antiparallel bilayer of CdI2-type ZnBr2 on PtSe2 with AbC BaC stacking, site order bottom to top, uppercase = anion, coherently strained layers / HSE06 on r2SCAN+rVV10 geometries (remark: not checked against measurements) / theoretical VBM–CBM gap: 2.0 eV
pristine (010) facet of β-phase Ga2O3, Cl atom (bonded to Ga of the surface) of reacted AlCl3 (split into AlCl2 (on Ga and O) and Cl (on Ga)), θ = 0.73 nm⁻² / PBEsol ΔSCF on r2SCAN+rVV10 geometries (remark: its lab check passed, but had no case like this; the surface is metastable, as it has a lower form; other products may be lower) / Cl 2p3/2 core ionization energy (relative to the vacuum level of the surface with no adsorbate, calibrated using one experimental peak): 204.29 eV
InGaZnO4 (amorphous), O atom (neighbours Ga at 1.94 Å (which has 5 O), Zn at 2.14 Å (5 O), In at 2.17 Å (5 O), In at 2.49 Å (3 O); 3.24 Å from the defect) at an O vacancy with one H 2.7 Å away (charge 0; as H on metal; the missing O was bonded to 1 In, 1 Ga and 1 Zn; the metals nearest to the vacant site are In at 2.0 Å, Zn at 2.1 Å, Zn at 2.3 Å, Zn at 3.1 Å and In at 3.2 Å) / LAK on r2SCAN geometries (remark: a learned potential made the glass; the structure isn't a minimum in HSE06; it may ionize in a larger cell; this form is never the stable one in HSE06) / s-like net spin within the atom's PAW radius: 0.005 electrons / spin-up minus spin-down p occupancy of the atom's PAW sphere: 0.035 electrons
amorphous gallium zinc oxide with an atomic Ga:Zn ratio of 5:1, Ga atom (bonded to 4 O and 1 H; to 4 O without the defect; 1.78 Å from the defect) at an O vacancy holding one H (charge -1; as H on metal; the missing O was bonded to 2 Ga and 1 Zn; nearest metals Ga at 1.4 Å, Ga at 1.8 Å, Zn at 2.8 Å, Ga at 3.2 Å and Ga at 3.3 Å) / r²SCAN (remark: not checked against measurements; a learned potential made the glass; metals trap two of the electrons; without the cell's charged background, about 0.2 eV higher per unit of positive charge; with the core hole its sign may differ) / initial-state Ga 1s binding energy relative to the average for gallium in the defect-free film: -0.03 eV / initial-state contribution to the Ga 1s binding energy shift, referenced to the same atom with no defect present: -0.18 eV
α-cristobalite SiO2(101) with a single-silanol density of 4.9 nm⁻², reaction O-In(NMe2)2* + NH3 → O-In(NH2)(NMe2)* + HNMe2 (co-reactant's ligand exchange; following O-H* + In(NMe2)3 → O-In(NMe2)2* + HNMe2; the grafted In is bonded to one O and one OH of the surface), lateral cell size 1.63 nm² / r2SCAN+rVV10 (remark: the starting surface has a lower form) / theoretical band gap of the thin slab before the reaction step (surface states included): 3.74 eV / theoretical energy gap of the reacted thin slab including surface states once any gaseous product has left: 2.99 eV
amorphous In-Ga-Zn-O (In:Ga:Zn = 1:1:2), O atom (bonded to 2 In and 2 Zn; 3.05 Å from the defect) at an O vacancy holding two H (charge +2; as one H on metal and a hydroxyl; the missing O was bonded to 1 In, 1 Ga and 2 Zn; nearest metals Zn at 2.0 Å, Zn at 2.0 Å, In at 2.2 Å, Ga at 2.4 Å and Zn at 3.4 Å) / r²SCAN (remark: such values missed their lab check; a learned potential made the glass) / C_Q (e²qQ/h) of ¹⁷O: -2.79 MHz / quadrupolar asymmetry parameter η_Q: 0.45
pristine (111) facet of Pt, ordered monolayer of the alcohol C18H38O (R-OH → RO* + ½ H2, R = octadecyl), 3.75 molecules per square nanometre, with 1 in the computational cell / rev-vdW-DF2 (remark: not checked against measurements) / energy of reaction per attached molecule starting from the unfunctionalised substrate and the gas (negative if downhill): -1.16 eV / reaction energy per unit area relative to the uncoated surface and gas-phase molecules (negative = favorable): -4.4 eV/nm² / work function of the unfunctionalized surface: 5.99 eV
bare m-HfO2(-111) surface, etch step *HfCl + HCl(g) → *HfCl-Cl + H (on 1 O), where Cl is shared with Hf (HCl splitting its H-Cl bond; once the site has reacted with 1 HCl), A = 1.31 nm² per surface cell / r2SCAN+rVV10 (remark: not checked against measurements; a higher saddle may lie on the way; a lower path may exist; the saddle covers only a later part of the step) / E_a from the initial state of the path: 0.43 eV / apparent activation barrier relative to the separated reactants: -0.76 eV
amorphous gallium zinc oxide with an atomic Ga:Zn ratio of 1:1, O atom (bonded to 2 Ga and 1 Zn at 1.81 to 2.08 Å), pristine structure from quench run 5 / LAK on r2SCAN geometries (remark: such values missed their lab check; a learned potential made the glass) / C_Q (e²qQ/h) of ¹⁷O: 5.02 MHz
barium fluoride [No. 225], fluorite structure, (001)[100] shear, other stress components relaxed / r²SCAN / lowest phonon frequency on a small supercell's q-grid at shear strain γ = 21% (zone-center acoustic modes omitted, negative for an unstable mode): 1.46 THz / lowest phonon frequency on a small supercell's q-grid at shear strain γ = 28% (zone-center acoustic modes omitted, negative for an unstable mode): 0.72 THz
aluminum nitride, S–Li defect pair (S_{N}–Li_{Al}), charge +1, spin 1, about Cs symmetry, nucleus: S with 3 Al at 2.22 to 2.25 Å and 1 Li at 2.27 Å, part of the defect, 3.03 Å from the atom with the most spin / HSE06 (remark: the sign means little, as η is near 1) / ³³S NQCC: -3.72 MHz / electric field gradient asymmetry parameter: 0.90
transition state for H penetration into the Mo(100) surface, 8 H adatoms per cell (10.1 per nm²), the least tightly bound one between its lowest-energy adsorbed and absorbed (up to 2.15 Å deep) states, the rest staying on the surface / rev-vdW-DF2 (remark: the saddle leads to a state with another adatom moved) / smaller of the two hydrogen normal-mode frequencies transverse to the reaction path with the host immobilized: 1547 cm^-1 / higher frequency of the two H modes orthogonal to the reaction coordinate in a rigid host: 1723 cm^-1
gas-phase dissociative ionization e⁻ + RhCp(NCMe) → Rh(NCMe) + Cp⁺ + 2 e⁻, NCMe: acetonitrile / ωB97M-V//ωB97X-D3(BJ) (remark: not checked against measurements) / thermodynamic threshold (T = 0 K): 11.67 eV
4H-silicon carbide, Sc–Mg defect pair (Sc_{Si}–Mg_{Si}), 4H polytype, charge -1, spin 1, on the hexagonal site of Si and the quasi-cubic site of Si, about C1 symmetry, nucleus: Mg with 4 C at 2.06 to 2.14 Å, part of the defect, 2.09 Å from the atom with the most spin / HSE06 (remark: the ground state is unsure; the isotropic part lacks core polarization) / principal value of A(²⁵Mg) with the lowest magnitude: 2.54 MHz / intermediate-magnitude principal value of the ²⁵Mg hyperfine tensor: 6.26 MHz / principal value of A(²⁵Mg) with the greatest magnitude: 8.42 MHz
InAl3As4 [No. 215], Al-site Mg, ordered compound, μ_i set to the pure elements / HSE06 (remark: not checked against measurements) / midgap formation energy: 0.21 eV / energetically most favorable charge state, Fermi level halfway between VBM and CBM: -1 e / formation energy in the 0 charge state with the Fermi level at the valence band maximum: 1.05 eV / formation energy in the -1 charge state with the Fermi level at the valence band maximum: 1.29 eV
3-atom Co cluster on bare CoSi2(111), ending in a Si-Co-Si trilayer, energetically preferred flat adsorption geometry / r2SCAN+rVV10 (remark: the flat form isn't level) / r_min(Co-Co) within the cluster: 2.39 angstrom / shortest distance to a surface Si atom: 2.25 angstrom / Q_Bader of the cluster: -0.12 e / m_s of the cluster (Hirshfeld, net): 5.0 μB / adhesion energy of the cluster to the support, without cluster relaxation energy (positive = attractive): 11.16 eV
HfZrO4 [Pc], Fe on Hf's site, net spin 5 μB at charge -1 and 4 μB at charge -2 / HISS (remark: the host also self-traps holes; such barriers missed their lab check, and real ones can be far lower) / classical hole-capture energy barrier from the crossing of the configuration-coordinate curves, initial charge -2: 1.72 eV / Marcus barrier for hole capture in charge state -2: 1.50 eV
intermediate of the gas-phase ligand exchange TaBr5 + Al(N(CH3)2)3 → Ta(N(CH3)2)Br4 + Al(N(CH3)2)2Br, spin singlet, original and newly formed bonds coexisting / PW6B95-D3(BJ)//ωB97X-D3(BJ) (remark: not checked against measurements) / ΔH_298 with respect to the isolated reactants: -145.8 kJ mol⁻¹
amorphous In-Ga oxide (In:Ga = 1:5), O atom (neighbours Ga at 1.87 Å (which has 4 O), Ga at 1.97 Å (4 O), In at 2.27 Å (5 O), In at 2.47 Å (6 O); 1.48 Å from the defect) at an O vacancy (charge +2; the missing O was bonded to 3 Ga; nearest metals Ga at 1.6 Å, Ga at 2.0 Å, Ga at 2.1 Å, In at 2.9 Å and Ga at 3.6 Å), 1 eV broadening, energy scale calibrated to ZnO's measured peak / r2SCAN with a full core hole (remark: not checked against measurements; a learned potential made the glass) / O K-edge σ_abs at peak 1 of 3: 1.71 Mb / O K-edge XAS peak cross-section (peak 2 of 3): 0.68 Mb / maximum cross-section of the 3rd of 3 peaks in the O K-edge absorption spectrum: 0.59 Mb
interstitial H in amorphous In-Sn oxide (In:Sn = 5:1), 155-atom sample no. 4 / HSE06 (remark: a learned potential made the glass; not checked against measurements; the RPA puts such levels lower in energy) / (+1/-1) transition level below the conduction band minimum (most stable site for each charge state, hydride only for charge -1): -1.34 eV / (+1/-1) charge transition level below the conduction band minimum, between the most stable site of each charge state: -0.90 eV
rutile TiO2 [P42/mnm], Mo on Ti's site, charge -1, spin 3/2, about D2h symmetry, nucleus: Ti with 6 O at 1.92 to 2.00 Å, 3.56 Å from the atom with the most spin, mean of 4 alike / r2SCAN on HSE06 geometries (remark: hardly checked against measurements for such a metal; the orbital term is left out, and may be large; in a test radical the isotropic part was over 25% off the all-electron value) / A_dip(⁴⁷Ti) (A∥ = A_iso + 2A_dip): -0.29 MHz
clean wz-ZnO(10-10) surface, Si atom (in Cl3Si; bonded to 3 Cl, and to Zn of the surface) of the adsorbed product of the step Si2Cl6 → SiCl3* + SiCl3* (SiCl3 = trichlorosilyl), θ = 0.75 nm⁻² / r2SCAN ΔSCF on r2SCAN+rVV10 geometries (remark: not checked against measurements; the product may have lower forms) / Si 2p3/2 XPS chemical shift referenced to the Si atom bonded to Si and 3 Cl in the free Si2Cl6 molecule: -1.81 eV / Si 2p3/2 chemical shift in the initial-state approximation, referenced to silicon bonded to 3 Cl and one Si in the free Si2Cl6 molecule: -0.63 eV / final-state contribution to the Si 2p3/2 core-level shift relative to Si bonded to 3 Cl and Si in gas-phase Si2Cl6: -1.18 eV
Hf0.5Zr0.5O2, tetragonal, S.G. P42/nmc, cation sites 3.12% La and 3.12% P, zero pressure, one Hf15Zr15LaPO64 SQS / r2SCAN+rVV10 / mean atomic charge of La from Bader analysis: 2.15 e / mean atomic charge of Hf from Bader analysis: 2.74 e / mean atomic charge of Zr from Bader analysis: 2.70 e / mean atomic charge of P from Bader analysis: 3.87 e / mean atomic charge of O from Bader analysis: -1.37 e
amorphous indium gallium oxide with an atomic In:Ga ratio of 2:1, Ga atom (bonded to 4 O; 3.53 Å from the defect) at interstitial H (charge -1; as H on metal; nearest metals In at 1.8 Å, In at 2.0 Å, In at 3.0 Å, In at 3.4 Å and Ga at 3.5 Å) / r²SCAN (remark: not checked against measurements; a learned potential made the glass; usually not the lowest form at this charge; includes a lasting rearrangement of the glass; without the cell's charged background, about 0.2 eV higher per unit of positive charge; with the core hole its sign may differ) / initial-state Ga 1s binding energy relative to the average for gallium in the defect-free film: -0.54 eV / initial-state contribution to the Ga 1s binding energy shift, referenced to the same atom with no defect present: -0.16 eV
NiSi [Pnma], K on Ni's site, rich limits set by the pure elements or spontaneous vacancies, ignoring other compounds / PBEsol on r2SCAN geometries (remark: not checked against measurements) / solution energy of K under Ni-rich conditions, relative to bulk K: 7.34 eV / solution energy of K under Si-rich conditions, relative to bulk K: 6.16 eV
amorphous In-Ga-Zn-O (In:Ga:Zn = 2:1:2), O atom (bonded to 2 Ga and 2 Zn; 3.31 Å from the defect) at an O vacancy holding two H (charge +2; as one H on metal and a hydroxyl; the missing O was bonded to 2 In and 1 Zn; nearest metals In at 1.8 Å, Zn at 2.5 Å, Zn at 2.7 Å, In at 2.8 Å and Zn at 3.2 Å) / HSE06 on r2SCAN geometries (remark: such values missed their lab check; a learned potential made the glass; the structure isn't a minimum in HSE06; includes a lasting rearrangement of the glass) / C_Q (e²qQ/h) of ¹⁷O: 1.79 MHz
protonolysis reaction Ti(CH3)Cl3(g) + CH3OH(g) → Ti(CH3O)Cl3(g) + CH4(g) / ωB97M-V//ωB97X-D3(BJ) (remark: this method missed its lab check on transition metals' reaction enthalpies) / ΔH_rxn at 298 K: -169.9 kJ mol⁻¹ / ΔG of reaction at 100 °C and 1 bar: -162.3 kJ mol⁻¹ / ΔG of reaction at 200 °C and 1 bar: -159.1 kJ mol⁻¹ / ΔG of reaction at 300 °C and 1 bar: -155.5 kJ mol⁻¹ / ΔG of reaction at 400 °C and 1 bar: -151.6 kJ mol⁻¹
c-indium oxide, Ti–Mg defect pair (Ti_{In}–Mg_{In}), charge +1, spin 1/2, on the In site with 6 O at a mean 2.18 Å and the In site with 6 O at a mean 2.19 Å, about C1 symmetry, nucleus: In with 6 O at 2.12 to 2.36 Å, 2.36 Å from the atom with the most spin / PBEsol on HSE06 geometries (remark: a lower, rearranged state exists; the isotropic part lacks core polarization) / ¹¹⁵In isotropic hyperfine constant: -28.4 MHz / b(¹¹⁵In) (A∥ = a + 2b): -1.16 MHz
Ru(0001) covered by a quarter monolayer of hcp-hollow O in a (2×2) structure, band of the symmetric W-F stretch of F bonded to W (one mode per cell) at the reacting site after the step WF6 → WF5* + F*, A_cell = 1.0 nm² / PBEsol (remark: not checked against measurements; the product may have lower forms) / surface-normal component of the infrared intensity per cell: 130 km/mol
dimolybdenum carbide [No. 60], migration of the N interstitial, stable site: N on an C site with the C kicked out, topmost saddle for [001] hopping, N next to 4 Mo / r²SCAN (remark: rough, from a coarse k-mesh) / Ω_rel: 7.7 Å³
HfSSe (S-Hf-Se from the bottom) on HfS2 bilayer sliding from AbC AbC to AbC BcA stacking, site order bottom to top, uppercase = anion, coherently strained layers / HSE06-D3(BJ) on r2SCAN+rVV10 geometries (remark: not checked against measurements) / change in the electrostatic potential jump, upper minus lower vacuum: -4.1 mV / reversible 2D polarisation P_⊥ (half the absolute change in perpendicular dipole moment per unit area): 0.018 pC/m
formation of In(CH2)(CH3)2 and HF from In(CH3)3 and a free F atom via gas-phase abstraction / ωB97X-D3(BJ) / 298 K reaction entropy at 1 bar: 20.7 J/(mol K) / zero-point energy correction to the reaction enthalpy: -9.0 kJ mol⁻¹